Calculated properties

- FeSi2 in P4/mmm, Pb substituting for Si, 1 in 16: r²SCAN ΔE_sub 3.12 eV
- Co2In3 in P-3m1, Zn(Co), 1 of 12 replaced: HSE (remark: doubtful: it includes the strain energy of another functional's geometry) ΔE_sub -1.24 eV